Computed values

Q: What does DFT (r2SCAN) give for InMg2B2 (space group No. 194)?
A: The energy relative to competing phases is 29 meV per atom and the DOS at EF is 0.20 per eV per atom.

Q: What does r2SCAN+U give for CoLiSiO4 (space group No. 91)?
A: The shear modulus of elasticity is 115 GPa and the Young's modulus of elasticity is 287 GPa.

Task: estimate the DFT (r2SCAN) result for Mo4Ti3C7 (space group No. 156) (spin-orbit: if heavy).
Answer: r2SCAN resistivity of a square wire of width 8 nm at room temperature, including any spin-orbit correction 40.9 micro-ohm cm

Task: estimate the DFT (r2SCAN) result for IrAlZnO4 (space group No. 74).
Answer: shear modulus of elasticity 80 GPa and Young's modulus of elasticity 211 GPa